When an In atom occupying a Pb lattice site in PbNbO₃ (Pm3̄m, no. 221) (25% In) is calculated with HSE06, the electronic density of states near the Fermi level (within about 0.4 eV) is 0.236 states/eV per atom.
When zincblende MnSe (F4̄3m, no. 216) is calculated with LDA, the electronic density of states near the Fermi level (within about 0.4 eV) is 0.598 states/eV per atom, the spin polarization P close to the Fermi level is -55.88 % and the largest atomic spin magnetic moment is 4.187 μB.
When a neutral P vacancy in Cu₃PS₄ (P4̄3m, no. 215) (32-atom cell) is calculated with HSE06, the electronic density of states near the Fermi level (within about 0.4 eV) is 0.450 states/eV per atom.
We ran LDA on a W atom occupying a Sc lattice site in rocksalt ScS (1 in 16) and found that its electronic density of states near the Fermi level (within about 0.4 eV) is 0.550 states/eV per atom.
We ran r2SCAN on Sc₃Pt₂Al (C2/m, no. 12) and found that its electronic density of states near the Fermi level (within about 0.4 eV) is 0.585 states/eV per atom.
When a Rh atom occupying a Mo lattice site in A15 Mo₃Ge (Pm3̄n, no. 223) (1 in 24) is calculated with r2SCAN+SOC, the electronic density of states near the Fermi level (within about 0.4 eV) is 0.534 states/eV per atom.
When an O atom occupying a N lattice site in W₃Ni₂N (P4₁32, no. 213) (1 in 4) is calculated with r2SCAN+rVV10, the electronic density of states near the Fermi level (within about 0.4 eV) is 0.492 states/eV per atom.
When neutral Ta on the Hf site (site 6 of 7) in Hf₇TaC₆N₂ (Cm, no. 8) (48-atom cell) is calculated with PBEsol, the electronic density of states near the Fermi level (within about 0.4 eV) is 0.223 states/eV per atom.
When a Zn atom occupying a Ni lattice site in Ti₃Ni (Pm3̄n, no. 223) (1 in 8) is calculated with BEEF-vdW, the electronic density of states near the Fermi level (within about 0.4 eV) is 1.376 states/eV per atom.
We ran PBEsol on Co substituting for Ni in Ba3Ni2O6 (I4/mmm) (1 in 8) (remark: doubtful: the cell isn't fully relaxed) and found that its electronic density of states near the Fermi level (within about 0.4 eV) is 0.635 states/eV per atom, its spin polarization P close to the Fermi level is -3.49 %, its net magnetic moment of the simulation cell (spin only) is 8.969 μB and its largest atomic spin magnetic moment is 1.956 μB.
We ran PBEsol on Co substituting for Pt (site 5 of 5) in Pt7Cu5 (Pmm2) (7.14% Co) and found that its electronic density of states near the Fermi level (within about 0.4 eV) is 0.787 states/eV per atom, its spin polarization P close to the Fermi level is -15.05 %, its net magnetic moment of the simulation cell (spin only) is 2.409 μB and its largest atomic spin magnetic moment is 1.866 μB.
We ran PBEsol on a Li atom occupying an Ag lattice site in Ag₂CuSbSe₄ (I4̄2m, no. 121) (1 in 8) and found that its electronic density of states near the Fermi level (within about 0.4 eV) is 0.382 states/eV per atom.
We ran AM05 on a neutral Pt vacancy (next to 6 Pt and 6 Rh) in Rh3Pt5 (C2) (32-atom cell) and found that its electronic density of states near the Fermi level (within about 0.4 eV) is 1.566 states/eV per atom.
We ran optB86b-vdW on neutral Zr on the Cu site in ZrRhCuSi₂ (I4̄m2, no. 119) (25-atom cell) and found that its electronic density of states near the Fermi level (within about 0.4 eV) is 0.354 states/eV per atom.
We ran SCAN+rVV10 on Ta₁₀Ge₅Si (F222, no. 22) and found that its electronic density of states near the Fermi level (within about 0.4 eV) is 0.364 states/eV per atom.
We ran PBEsol on TaNb₈ (Immm, no. 71) and found that its electronic density of states near the Fermi level (within about 0.4 eV) is 1.398 states/eV per atom.
We ran r2SCAN+D3(BJ) on RuO2 (Pa-3) and found that its electronic density of states near the Fermi level (within about 0.4 eV) is 0.503 states/eV per atom.
When an O atom occupying a N lattice site in eta-Ti₃N₂ (1 in 14) is calculated with PBEsol, the electronic density of states near the Fermi level (within about 0.4 eV) is 0.535 states/eV per atom.
When V₄Rh₄Co (I4/mmm, no. 139) is calculated with HISS, the electronic density of states near the Fermi level (within about 0.4 eV) is 0.603 states/eV per atom.
When Nb₆PtAl (Pm3̄, no. 200) is calculated with r2SCAN, the electronic density of states near the Fermi level (within about 0.4 eV) is 1.124 states/eV per atom.
We ran r2SCAN on neutral Ti on the Nb site in Ti₄NbN₄ (I4/m, no. 87) (36-atom cell) and found that its electronic density of states near the Fermi level (within about 0.4 eV) is 0.447 states/eV per atom.
We ran r2SCAN on a neutral S vacancy in Cu₃AsS₄ (P4̄3m, no. 215) (32-atom cell) and found that its electronic density of states near the Fermi level (within about 0.4 eV) is 0.325 states/eV per atom.
When neutral Cu on the Sn site (next to 12 Cu, 1 Sc and 3 Sn) in ScCu₈Sn₃ (P3m1, no. 156) (36-atom cell) is calculated with PBEsol, the electronic density of states near the Fermi level (within about 0.4 eV) is 0.338 states/eV per atom.
We ran r2SCAN on neutral Sn on the La site in LaSnSe (P4/nmm, no. 129) (24-atom cell) and found that its electronic density of states near the Fermi level (within about 0.4 eV) is 0.424 states/eV per atom.